First-principles data

- W4VTa3 (110) in P4/mmm, 11.2 Å film: PET-OMAD-S (machine-learned potential) E_surf 3.05 J m⁻²
- PtVB (100) in Cmcm, 9.3 Å film: HSEsol (remark: doubtful: it includes the strain energy of another functional's geometry) E_surf 3.24 J m⁻²
- ScY3O6 in R-3, potassium incorporated on the scandium sublattice (site 1 of 2), 1 in 4: r2SCAN+D3(BJ) substitutional energy 11.68 eV
- Mo5Al2 in R-3m: PET-OMat-S (machine-learned potential) c44 57.41 GPa, maximum zone-centre vibrational frequency of the computational cell 317.2 cm^-1, polycrystalline Poisson's ratio ν (Hill average) 0.331, aggregate compressional wave velocity V_P 5.875 km s⁻¹, v_t (polycrystal) 2.951 km s⁻¹, θ_D from the mean sound velocity 394.3 K
- HfZnLaAs3 in P2_1/m, neutral arsenic vacancy (next to 2 Hf, 3 La and 1 Zn), 24-atom cell, from the pure elements: r2SCAN+rVV10 E_form 2.67 eV
- Al6In2As3Sb5 in R3m, germanium incorporated on the antimony sublattice (site 5 of 5), 1 in 15: optB88-vdW (remark: doubtful: it includes the strain energy of another functional's geometry) substitutional energy 0.72 eV
- InMg8 in I4/mmm: HSE03 density of states within about 0.4 eV of the Fermi energy 0.358 states/eV per atom
- TlCuSe in P4/nmm, sheet, 2 layers: rev-vdW-DF2 IP 3.29 eV
- Al6CuRh5 in Immm: r2SCAN density of states within about 0.4 eV of the Fermi energy 0.325 states/eV per atom
- Al4P2AsSb in P3m1: PBEsol v_t (polycrystal) 3.351 km s⁻¹, θ_D from the mean sound velocity 390.7 K
- Sc6TeO12 in R-3, Pb substituting for Sc, 1 in 12: r2SCAN (remark: doubtful: the cell isn't fully relaxed) total spin moment per cell 1 μB, largest atomic spin magnetic moment 0.202 μB
- Bi2Lu2Cs2S in I4/mmm, neutral bismuth vacancy, 35-atom cell: HSE06 density of states within about 0.4 eV of the Fermi energy 0.144 states/eV per atom
- ZrBr2I2 in P-1, neutral Br vacancy, 30-atom cell, from the pure elements: r2SCAN+D3(BJ) E_form 2.88 eV
- RhYGe (110) in Pnma, 3.6 Å film: r2SCAN WF 3.16 eV
- SnCd2O4 in Pbam, copper incorporated on the tin sublattice, 1 in 4: PBEsol+DMFT maximum long-time d-shell magnetic moment in the paramagnetic phase 0.326 μB, maximum equal-time d-shell moment 0.959 μB
- Cu4Ba3Sb4 in P-1, gold incorporated on the copper sublattice (3-fold site), 1 in 12: r2SCAN density of states within about 0.4 eV of the Fermi energy 0.227 states/eV per atom